ωB97M-V//r2SCAN+rVV10 gives HCOOH adsorbed on Si(100)-(2×1), with one NH2 and one H on each dimer, and every NH2 on the same side of the row (coverage 0.85 per nm², reacted: 1 of its O on 1 Si, its C on 1 Si, inserted into a surface bond, and in the surface 1 Si-Si bond opened) (remark: not checked against measurements; other products may be lower) a reactive adsorption energy from the gas (negative if exothermic) of -1.17 eV.

rev-vdW-DF2//r2SCAN+rVV10 gives atomic O adsorbed on α-cristobalite SiO2(101) with 4.9 Cl per nm² (coverage 0.61 per nm², reacted: OCl (with Cl from the surface, on Si)) (remark: not checked against measurements; other products may be lower) a reactive adsorption energy from the gas (negative if exothermic) of -3.06 eV.